Ni$_3$Al in Pm$\bar{3}$m, cubic, B$_{i}$, lowest-energy site, B coordinated by 6 Ni / r²SCAN (remark: run without spin, though r2SCAN would give the crystal moments) / vibrational energy ħω of B in the fixed host (lowest of three modes) 87 meV / vibrational energy ħω of B in the fixed host (middle of three modes) 87 meV / vibrational energy ħω of B in the fixed host (highest of three modes) 87 meV
TiSi in Pnma, B migration by the interstitial mechanism, at the highest saddle for diffusion along [010], B next to 2 Ti and 2 Si / r²SCAN / vibrational energy ħω of B in the fixed host (lower of two modes across the path) 84 meV / vibrational energy ħω of B in the fixed host (higher of two modes across the path) 112 meV
RhSi in Pnma, orthorhombic, B trapped at a vacancy of Rh, 3 Si and 2 Rh around the boron atom / r²SCAN / vibrational energy ħω of B in the fixed host (lowest of three modes) 28 meV / vibrational energy ħω of B in the fixed host (middle of three modes) 73 meV / vibrational energy ħω of B in the fixed host (highest of three modes) 82 meV
WSi$_2$ in I4/mmm, tetragonal, diffusion of interstitial boron, highest-energy transition state of 3D migration, B with 2 Si and 2 W neighbors, host Si off-site / r²SCAN / vibrational energy ħω of B in the fixed host (lower of two modes across the path) 67 meV / vibrational energy ħω of B in the fixed host (higher of two modes across the path) 115 meV
TiN in Fm$\bar{3}$m, cubic, B trapped at a vacancy of N, B in 6-fold Ti coordination / r²SCAN / vibrational energy ħω of B in the fixed host (lowest of three modes) 87 meV / vibrational energy ħω of B in the fixed host (middle of three modes) 87 meV / vibrational energy ħω of B in the fixed host (highest of three modes) 87 meV
Co in P6$_3$/mmc, hexagonal, B trapped at a vacancy, ferromagnetic, B with 12 Co neighbors / RPBE / vibrational energy ħω of B in the fixed host (lowest of three modes) 14 meV / vibrational energy ħω of B in the fixed host (middle of three modes) 14 meV / vibrational energy ħω of B in the fixed host (highest of three modes) 21 meV